trigonal BaTaCoO$_{6}$ (barium tantalum cobalt oxide) [P312], up-up-down magnetic order; N12; net magnetic moment 0.07 μB per atom